We ran binary-encounter-Bethe (BEB) theory on Hartree-Fock orbitals with an ωB97M-V threshold on gaseous LaCl2I (name: dichloroiodolanthanum) (remark: not checked against measurements; Hartree-Fock's electronic state may differ from DFT's) and found that its peak total electron-impact ionization cross section is 16.3 Å² and its electron energy at the peak of the ionization cross section is 62 eV.
We ran rev-vdW-DF2//r2SCAN+rVV10 on HfCp(NMe2)3 adsorbed on α-cristobalite SiO2(101) with 2.4 OSiMe3 and 2.4 OH per nm² (not dissociated, surface concentration 0.61E14 cm-2) (remark: not checked against measurements; distant slab atoms move, so it may depend on the cell's size; one of several forms of this termination) and found that its adsorption energy (negative if bound) is -0.65 eV.
We ran CCSD(T) with measured sublimation enthalpies and rev-vdW-DF2's formation energy of the solid on the reaction Ni(tmeda)Cl2(g) + 2 SiH2I2(g) → NiSi(s) + tmeda(g) + SiCl2(g) + 2 H2(g) + 2 I2(g) (tmeda: tetramethylethylenediamine) and found that its reaction enthalpy at 298 K is 3.15 eV.
We ran HSE06 on r2SCAN geometries on a Ga atom (with a share of the trapped electrons; neighbours O at 1.83, 1.89 and 1.97 Å; nearest metal Ga at 2.45 Å; 1.73 Å from the defect) at an O vacancy (charge 0; the missing O was bonded to 3 Ga; nearest metals Ga at 1.3 Å, Ga at 1.7 Å, Ga at 3.0 Å, Ga at 3.2 Å and Ga at 3.3 Å) in amorphous Ga2O3 (remark: such values missed their lab check; a learned potential made the glass; includes a lasting rearrangement of the glass) and found that its quadrupole coupling C_Q of ⁷¹Ga is -35.1 MHz and its field-gradient asymmetry η is 0.24.
When a bilayer of α-In2Se3-type Ga2S3 (fourfold side down) on α-In2Se3-type Ga2S3 (fourfold side up) with its upper layer shifted 1/6 of the cell's long diagonal from AcBbA AcCbA stacking (sites lettered from the bottom, anions in capitals, AcBbA BaAcB is at 1/3) is calculated with r2SCAN+rVV10 (remark: not checked against measurements), the energy relative to AcBbA BaAcB stacking is 38.37 meV per unit cell and the interlayer spacing between the facing atomic planes is 3.469 Å.
We ran HSE06 on r2SCAN geometries on interstitial Al at the Si core of the basal 90° Shockley partial in SiC (space group P63mc) (4H polytype, Burgers vector 1/3⟨1-100⟩, line along ⟨11-20⟩, glide plane (0001), core structure: glide set, with the double-period reconstruction, one defect per 12.3 Å of line) (remark: not checked against measurements) and found that its transition level above the bulk valence band (+1/0, in the bulk) is 3.12 eV.
When a Si atom (in ClSi; bonded to Cl, and to 3 Ir of the surface) of reacted SiCl2 (split into ClSi (on Ir) and Cl (on Ir)) on bare Ir(111) (coverage 0.98 per nm²) is calculated with r2SCAN ΔSCF on r2SCAN+rVV10 geometries (remark: its lab check passed, but had no case like this; other products may be lower), the core-level Si 2p3/2 binding energy (from the Fermi level, calibrated to one measured line) is 99.81 eV.
We ran r2SCAN+rVV10//rev-vdW-DF2 on the surface reaction CH2C(CH2)N_ads → CH2CN_ads + CH2_ads on NiSi2(111), Si termination (remark: the same calculation in rev-vdW-DF2 missed its lab check) and found that its activation barrier from the adsorbed reactant is 1.87 eV.
We ran r2SCAN on P21/c-phase Hf0.5Zr0.5O2 with 12.5% of cation sites Gd, 6.25% of cation sites Ge and 3.12% of O sites vacant to compensate charge (fully relaxed, single Hf13Zr13Gd4Ge2O62 SQS) (remark: not checked against measurements) and found that its energy relative to the polar Pca21 phase is -19.7 meV per formula unit.
We ran ωB97M-V//r2SCAN+rVV10 on the reaction Ga(hfac)2* + F* + Hhfac(g) → Ga(hfac)3* + HF(g) at a top Ga atom (originally bonded to 5 F) on 5-fold site on the GaF3(01-12) surface (surface area of 2.01 nm² per cell) (remark: not checked against measurements; a state may be metastable; crowded by its periodic images) and found that its reaction energy of the ligand's uptake is 0.69 eV.
We ran RPBE on r2SCAN geometries on Si diffusion via vacancies in MoN (molybdenum mononitride) (space group Pnma, orthorhombic) (substituting for Mo, with an Mo vacancy partner, cell setting b < c < a) (remark: the same calculation in r2SCAN missed its lab check; the perfect host can distort, which makes this less sure; a structure wasn't relaxed in its final electronic state; may not be converged with the cell's size) and found that its activation energy of diffusion at a fixed vacancy concentration is 1.87 eV.
When gaseous BMe2(PH3) (name: dimethyl(phosphine)boron) is calculated with ωB97M-V without VV10//ωB97X-D3(BJ), the dipole moment is 2.16 D.